First-principles data

- beta-Ga2O3 (C2/m), Be on Ga's site next to C on O's site, in its lowest form at each charge: DD-r2SCAN (remark: the pair may not be bound; not checked against measurements) relaxation volume (charge -1, Fermi level at the valence band top) -0.6 Å³, relaxation volume (charge -1, Fermi level at the conduction band bottom) -7.8 Å³, slope of the formation energy with tensile biaxial strain in the (001) plane (charge -1, Fermi level at the valence band top) -173 meV/%, slope of the formation energy with tensile strain under uniaxial stress along [100] (charge -1, Fermi level at the valence band top) -88 meV/%
- low-cristobalite SiO₂(101) carrying 4.9 single (Q³) SiOH groups per 100 Å², reaction O-Zr(NEtMe)3* + N2H4 → O-Zr(NEtMe)2(NHNH2)* + HNEtMe (co-reactant's ligand exchange; following O-H* + Zr(NEtMe)4 → O-Zr(NEtMe)3* + HNEtMe; the grafted Zr is bonded to one O and one OH of the surface), 1.63 nm² supercell: r2SCAN+rVV10 highest occupied level of the slab (before the step, relative to vacuum) -4.76 eV, lowest unoccupied level of the slab (before the step, relative to vacuum) -1.18 eV
- adsorbate-free rutile-type SnO₂(110), ordered monolayer of the carboxylic acid C12H24O3 (R-COOH → RCOO* + H*, R = 11-hydroxyundecyl, H* on a surface anion), grafting density 4.66 molecules/nm², 2 per simulation cell: r2SCAN+rVV10 on rev-vdW-DF2 geometries (remark: this kind of calculation missed its lab check; sensitive to the slab's thickness; such changes were mostly too negative; not every molecule is bonded to the surface; protons moved, so the layer isn't quite the equation's product) change in work function on coating (the step in the vacuum level, with no band bending) -1.98 eV
- alpha-TeO₂ (P4₁2₁2), Ni atom occupying a Te lattice site (Ni_Te): HSE06 (remark: this charge state isn't settled) distance from the Ni atom to its nearest neighbour, O (charge 0) 1.93 Å, displacement of the Ni atom from the lattice site (charge 0) 0.21 Å
- the aqueous cleavage of the W-O bond of WO2(OH)-OWO2OH (a cluster model of WO3) by F⁻, 1 further explicit water, etchant at 1 mol/L, a path on which the metal first binds the new group: r2SCAN-D4/SMD//B3LYP-D4 (remark: this method missed its lab check; includes the metal's uptake of water; the metal may hold too few waters; with so few waters the separated reactants lie too high, so the etchant seems too reactive; forms with a further bridge, which can be much lower, were left out) Gibbs energy of the reactant complex relative to the separated reactants (25 °C) -74.1 kJ/mol, Gibbs energy of the first transition state relative to the separated reactants (W-F forms and H transfer, 25 °C) -65.4 kJ/mol, Gibbs energy of the intermediate relative to the separated reactants (with the bond whole and a new group other than water on the metal, 25 °C) -109.4 kJ/mol, Gibbs energy of the product complex relative to the separated reactants (25 °C) -75.6 kJ/mol
- Langmuir–Hinshelwood step Al(CH₃)(a) + H(a) → Al(a) + CH₄(a) on the (100) face of Rh: rev-vdW-DF2 (remark: this method missed its lab check) activation barrier from the separately adsorbed reactants 1.41 eV
- c-BN, S hopping between interstitial positions, path: the lowest for long-range travel, charge +2: r2SCAN (remark: a change of spin could lower the barrier; a rival form or path lies close; not checked against measurements) migration barrier at a hydrostatic volume change of -1.5% 4.842 eV, migration barrier at a hydrostatic volume change of +1.5% 4.888 eV, migration barrier at -2% biaxial strain in the (001) plane in the most favourable orientation 5.072 eV, migration barrier at +2% biaxial strain in the (001) plane in the most favourable orientation 4.719 eV, migration barrier at -1% strain under uniaxial stress along [110] in the most favourable orientation 4.906 eV, migration barrier at +1% strain under uniaxial stress along [110] in the most favourable orientation 4.833 eV
- hydroxylated anatase TiO₂(001) with 4.7 terminal OH/nm², reaction O-H* + ZrCl4 → O-ZrCl3* + HCl (first ligand exchange), 1.28 nm² surface cell: rev-vdW-DF2//r2SCAN+rVV10 (remark: r2SCAN+rVV10 missed its lab check on barriers) activation barrier (from the adsorbed state) 0.68 eV, transition-state energy (relative to the separated reactants) -0.37 eV, overall barrier (largest rise from any state to a later one, desorption included) 1.00 eV
- reaction Ni(iPr-amd)2* → Ni(CH3CH(CH2)NC(CH3)NCH(CH3)CH3)(iPr-amd)* + H* on Al/Ni-terminated NiAl(110) precovered with 21.9 Ni per nm², 1.64 nm² cell, iPr-amd: N,N'-diisopropylacetamidinate: rev-vdW-DF2 (remark: this method missed its lab check on clean surfaces' barriers; the barrier may be far too high, as the path may not begin at the reactant's lowest pose; the surface itself rearranges; the program warned about an electronic state; the clean surface was searched harder than the layer; it binds differently on the clean surface) energy of the transition state less that on the clean surface, both relative to the gas -2.24 eV
- reaction Pt(CH3)2(CO)2* → Pt(CH3)2(CO)* + CO* on Si-terminated PtSi(011) (axes b < a < c) precovered with 2.5 H per nm², surface cell area 1.58 nm²: harmonic transition-state theory on optB88-vdW//rev-vdW-DF2 (remark: the same calculation in rev-vdW-DF2 missed its lab check on clean surfaces' barriers; only an estimate, as no saddle converged; may be too fast, as any rise to the separated fragments isn't counted) log10 of the reaction probability per collision from the gas (300 °C, if the layer doesn't block it) 0.0
- indium aluminum arsenide (In₃AlAs₄) (P4̄3m), Pd atom occupying an Al lattice site (Pd_Al), alloy with ordered site occupancies: DD-RSH-CAM distance from the Pd atom to its nearest neighbour, As (charge -2) 2.46 Å, displacement of the Pd atom from the lattice site (charge -2) 0.02 Å
- the reaction NiCp(NO)* → Ni(NO)* + (Cp)* on Si-terminated NiSi2(111) precovered with 15.6 Si per nm², 1.15 nm² cell: optB88-vdW//rev-vdW-DF2 (remark: the same calculation in rev-vdW-DF2 missed its lab check on clean surfaces' barriers; the surface itself rearranges; only an estimate, as no saddle converged) activation barrier from the adsorbed reactant 1.25 eV, energy of the transition state relative to the gas-phase reactant -0.51 eV
- pristine cobalt (0001) substrate, C atom (bonded to 3 H and C) of intact adsorbed EtCOOH, coverage 1.19 × 10¹⁴ cm⁻²: r2SCAN ΔSCF on r2SCAN+rVV10 geometries (remark: not checked against measurements; the hole is probably overscreened in this small cell) core-level C 1s binding-energy shift (relative to C bonded to 3 H and C in gaseous EtCOOH, after adding the adsorbate-free surface's work function) -0.53 eV, final-state (screening) part of the C 1s shift (relative to C bonded to 3 H and C in gaseous EtCOOH, after adding the adsorbate-free surface's work function) -1.85 eV
- Ge, In-vacancy pair (In_Ge–V_Ge), M_tot = 1 μ_B at q = -2, M_tot = 0 μ_B at q = -3: HISS (remark: it has rearranged away from the named sites; such values missed their lab check) relaxation energy (charge -2, from the geometry of charge -3) 0.03 eV, Huang Rhys factor (charge -2, from the geometry of charge -3) 1.6, effective phonon energy (charge -2, along the -2/-3 configuration coordinate) 18 meV, relaxation energy (charge -3, from the geometry of charge -2) 0.03 eV, Huang Rhys factor (charge -3, from the geometry of charge -2) 1.6, effective phonon energy (charge -3, along the -2/-3 configuration coordinate) 19 meV
- Ru₂Al₃ intermetallic (I4/mmm), Ni atom occupying a Ru lattice site (Ni_Ru), Δμi ≤ 0 and vacancy E_f ≥ 0 as the only bounds on the rich limits, no limits from other compounds: RPBE on r2SCAN geometries (remark: not checked against measurements) solution energy (Ru-rich, Ni from bulk Ni) 0.31 eV, solution energy (Al-rich, Ni from bulk Ni) -1.38 eV
- diamond (C), Na interstitial defect (Naᵢ), net charge -1 e: r2SCAN on-site force constant of Na (softest direction) 34.1 eV/Å², on-site force constant of Na (intermediate direction) 40.0 eV/Å², on-site force constant of Na (stiffest direction) 76.4 eV/Å²
- the gas-phase protolysis SiF2(CH3)2 + HF → SiF3CH3 + CH4: ωB97M-V//ωB97X-D3(BJ) reaction enthalpy at 298 K -148.8 kJ/mol, Gibbs energy of reaction at 100 °C and 1 bar -145.3 kJ/mol, Gibbs energy of reaction at 200 °C and 1 bar -144.0 kJ/mol, Gibbs energy of reaction at 300 °C and 1 bar -142.5 kJ/mol, Gibbs energy of reaction at 400 °C and 1 bar -140.8 kJ/mol
- a free-standing (0001) film of 7 cation layers cut from wurtzite (P63mc) AlN, 2×2 cell, with 3 × (OH⁻ added on the positive face and H⁺ added on the negative face), doped with 1 Lu for Al per 33 Å² cell, dopants in the outermost cation layer at the polarization's negative face: r2SCAN on r2SCAN+rVV10 geometries (remark: not checked against measurements) solution energy (taking up rock-salt LuN and giving off wurtzite AlN) 2.177 eV per Lu
- GaN (wurtzite), Be content 4.17% and Zr content 4.17% of cation sites, cell and ions relaxed to zero stress, one Ga₄₄Be₂Zr₂N₄₈ SQS cell, single ferroelectric domain: PBEsol (remark: the same calculation in r2SCAN+rVV10 missed its lab check) piezoelectric constant d33 3.2 pm/V, piezoelectric constant d31 -1.6 pm/V, piezoelectric constant d15 -3.2 pm/V, piezoelectric constant d33,f of a clamped film (along c) 2.33 pm/V
- non-crystalline In–Ga–Zn oxide with [In]:[Ga]:[Zn] = 5:1:6, In atom (bonded to 4 O and 1 H; to 5 O without the defect; 2.09 Å from the defect) at an O vacancy holding one H (charge +1; as H on metal; the missing O was bonded to 2 In and 2 Zn; nearest metals Zn at 2.0 Å, In at 2.1 Å, In at 2.1 Å, Ga at 3.7 Å and Ga at 3.7 Å): r2SCAN (remark: not checked against measurements; a learned potential made the glass; includes a lasting rearrangement of the glass; without the cell's charged background, about 0.2 eV higher per unit of positive charge; with the core hole its sign may differ) initial-state In 1s binding-energy shift (relative to its element's mean in the defect-free film) 0.46 eV, initial-state In 1s binding-energy shift (relative to the same atom without the defect) 0.26 eV
- Si, Bi-Cl pair (Bi_Si–Clᵢ), M_tot = 1 μ_B at q = +1, M_tot = 0 μ_B at q = 0: DD-r2SCAN (remark: it has rearranged away from the named sites; one charge is never the lowest (negative U); the pair isn't bound at some charges; other motions may carry the capture; such barriers missed their lab check, and real ones can be far lower) Marcus capture barrier (hole capture at charge 0) 0.20 eV
- F adsorbed on clean Ag(100), coverage 3.0 nm⁻², reaction HF(g) → F(surface) + 1/2 H2(g), 1.33 nm² surface cell: r2SCAN+rVV10 (remark: this method missed its lab check) mean reaction energy (from zero up to this coverage) -0.23 eV
- initially bare Si0.5Ge0.5(100), with buckled dimers (p(2×2)), after adsorbing 3.3 O per nm², reaction 1/2 O2(g) → O(surface), 1.23 nm² cell: RPBE//r2SCAN+rVV10 (remark: r2SCAN+rVV10 missed its lab check on metals; a rebuilt layer, which a real surface needn't reach; one random arrangement of the alloy) mean reaction energy (from zero up to this coverage) -3.29 eV, mean reaction energy (from 1.6 per nm² up to this coverage) -3.40 eV
- wurtzite GaN (P63mc), Fe on Ga's site next to interstitial N, charge -1, spin 3/2, about Cs symmetry, nucleus: Ga with 4 N at 1.86 to 1.94 Å, 3.35 Å from the atom with the most spin, mean of 2 alike: r2SCAN on HSE06 geometries quadrupole coupling eQVzz/h of ⁶⁹Ga -13.9 MHz, net spin on the atom (in its Voronoi cell) 0.004 electrons